DFT results

Task: estimate the PBE result for tetragonal Mn3Fe3Ga2C2 (space group P-4m2) (remark: doubtful).
Answer: average DOS within approximately ±0.2 eV of the Fermi level 0.805 states/eV per atom, spin polarisation near the Fermi level -28.23 % and largest local magnetic moment (spin contribution) 1.662 μ_B